Calculated properties

| Formula | Space group | System | Method | Remark | ΔEf [eV] |
|---|---|---|---|---|---|
| S1 Se1 Sn1 | P6_3mc, no. 186 | neutral selenium interstitial (Se_i), 24-atom cell, from the pure elements | r2SCAN+D3(BJ) | doubtful | 1.98 |
| Mo1 Nb1 P3 Ta1 | Cm, no. 8 | neutral phosphorus vacancy (V_P) (next to 2 Mo, 1 Nb and 3 Ta), 36-atom cell, from the pure elements | r2SCAN+SOC | doubtful: it includes the strain energy of another functional's geometry | 4.14 |
| B2 Mn3 | P4/mbm, no. 127 | neutral manganese vacancy (V_Mn) (4-fold site), 40-atom cell, Mn-rich | PBEsol | - | 1.95 |
| Ge1 Sb1 V6 | Pm-3, no. 200 | neutral germanium vacancy (Vac_Ge), 32-atom cell, from the pure elements | HSE06 | doubtful: it includes the strain energy of another functional's geometry | 6.05 |
| Mg2 P1 Ru2 | C2/m, no. 12 | neutral hydrogen in an interstitial position (H_i), 30-atom cell, from the pure elements | r2SCAN | - | 0.33 |
| Ba1 La1 N1 O1 | Pmc2_1, no. 26 | neutral barium vacancy (V_Ba), 32-atom cell, from the pure elements | PBEsol+D3(BJ) | doubtful: it includes the strain energy of another functional's geometry | 6.20 |
| F4 Mg1 O4 V3 | Pm, no. 6 | neutral oxygen vacancy (Vac_O) (site 1 of 4), 24-atom cell, from the pure elements | PBEsol | - | 5.90 |
| Bi1 Rh4 Sb3 Sr2 | C222, no. 21 | neutral antimony vacancy (V_Sb) (5-fold site), 30-atom cell, from the pure elements | r2SCAN | - | 3.43 |
| In1 Pd14 Zr1 | P4/mmm, no. 123 | neutral indium-on-palladium antisite defect (In_Pd) (site 3 of 5), 32-atom cell, from the pure elements | PET-MAD-S 1.6 (machine-learned potential) | - | -1.80 |
| Cs2 Cu2 S1 Se1 | Amm2, no. 38 | neutral sulfur vacancy (V_S), 36-atom cell, from the pure elements | PET-OMat-S (machine-learned potential) | - | 3.43 |
| Al1 B3 N4 | P-43m, no. 215 | neutral boron vacancy (V_B), 32-atom cell, from the pure elements | PBEsol | doubtful | 6.96 |
| Ge3 Mo8 Si3 Ti2 | P1, no. 1 | neutral silicon vacancy (V_Si) (site 2 of 2), 32-atom cell, from the pure elements | SevenNet-l3i5 (machine-learned potential) | - | 2.87 |
| Ag4 Ba2 In1 Sn3 | P-4m2, no. 115 | neutral indium-on-barium antisite defect (In_Ba), 30-atom cell, from the pure elements | r2SCAN | - | 3.04 |
| sodium manganese silicate | Pc, no. 7 | neutral sodium vacancy (V_Na) (site 2 of 2), 32-atom cell, from the pure elements | r2SCAN+rVV10 | doubtful: it includes the strain energy of another functional's geometry | 3.12 |
| Al1 Ga3 In3 Sb7 | P1, no. 1 | neutral aluminum-on-indium antisite defect (Al_In) (site 1 of 3), 28-atom cell, from the pure elements | MS-PBEl | doubtful: it includes the strain energy of another functional's geometry | -0.20 |
| C1 Ge1 Y3 | Cmcm, no. 63 | neutral nitrogen in an interstitial position (N_i), 30-atom cell, from the pure elements | HSE06 | doubtful: it includes the strain energy of another functional's geometry | -2.30 |
| Hg1 Te3 Zn2 | Pm, no. 6 | neutral zinc vacancy (V_Zn) (site 3 of 4), 24-atom cell, from the pure elements | PBEsol | - | 1.82 |
| Ge6 Ni6 Zr1 | P-31m, no. 162 | neutral zirconium-on-germanium antisite defect (Zr_Ge) (site 1 of 3), 39-atom cell, from the pure elements | HSE06 | doubtful: it includes the strain energy of another functional's geometry | 1.08 |
| Bi1 In2 Sb1 Te6 | - | neutral tellurium vacancy (V_Te) (site 5 of 6) in a sheet, 20-atom cell, from the pure elements | PET-OMat-S (machine-learned potential) | - | 0.95 |
| Au3 K1 Na2 P2 | R-3m, no. 166 | neutral sodium vacancy (V_Na), 32-atom cell, from the pure elements | optB88-vdW | doubtful: it includes the strain energy of another functional's geometry | 1.50 |
| Bi1 C1 Ge1 Sc4 | P2_1/m, no. 11 | neutral germanium interstitial (Ge_i), 28-atom cell, from the pure elements | r2SCAN | - | 0.71 |
| Al1 Mg1 Rh2 | P4/mmm, no. 123 | neutral rhodium-on-magnesium antisite defect (Rh_Mg), 32-atom cell, from the pure elements | PBEsol | - | 1.67 |
| Hf3 Se8 Sn1 | P2/m, no. 10 | neutral tin-on-selenium antisite defect (Sn_Se) (site 2 of 3), 24-atom cell, from the pure elements | HSE06+D3(BJ) | doubtful: it includes the strain energy of another functional's geometry | 1.82 |
| barium bismuthate | R3, no. 146 | neutral oxygen vacancy (V_O) (site 2 of 2), 30-atom cell, from the pure elements | PBEsol+D3(BJ) | doubtful: it includes the strain energy of another functional's geometry | 1.50 |
| WMo3S7Te | Pm | neutral Te interstitial, 24-atom cell, from the pure elements | r2SCAN+D3(BJ) | doubtful: the cells may differ in a second way, such as a distortion that only some of them made, so their differences needn't come from the stated change | 2.94 |
| Nb1 O8 Sr6 | Fm-3m, no. 225 | neutral oxygen vacancy (V_O) (5-fold site), 30-atom cell, from the pure elements | HSE06 | doubtful: it includes the strain energy of another functional's geometry | 6.16 |
| Pt8PdAl2 | P-1 | neutral Al vacancy, 33-atom cell, from the pure elements | HSE06 | doubtful: it includes the strain energy of another functional's geometry | 3.89 |
| Co1 Fe6 | R-3m, no. 166 | neutral iron vacancy (V_Fe) (next to 3 Co and 5 Fe), 28-atom cell, Co-rich | HSE06 | doubtful: it includes the strain energy of another functional's geometry | 1.74 |
| Al4 Ba2 Ga3 Zn1 | P-4m2, no. 115 | neutral aluminum-on-gallium antisite defect (Al_Ga) (4-fold site), 30-atom cell, from the pure elements | HSE06 | doubtful: it includes the strain energy of another functional's geometry | 0.24 |
| Ba2 Cu1 Ir1 | R3m, no. 160 | neutral iridium vacancy (V_Ir), 28-atom cell, from the pure elements | PET-OMat-S (machine-learned potential) | - | 0.30 |
| Au1 Cu1 Si2 | P2/m, no. 10 | neutral gold-on-silicon antisite defect (Au_Si), 32-atom cell, from the pure elements | SevenNet-l3i5 (machine-learned potential) | - | 0.11 |
| Y5SbBi4 | Immm | neutral Bi vacancy (site 2 of 2), 30-atom cell, from the pure elements | r2SCAN | - | 3.21 |